First-principles data

| compound | space group | system | theory | remark | near-Fermi-level density of states (DOS, window half-width ≈ 0.2 eV) [states/eV per atom] |
|---|---|---|---|---|---|
| Ti₃Ga | P6₃/mmc | on the lattice of Ti3Sn | DFT (LDA) | doubtful | 0.832 |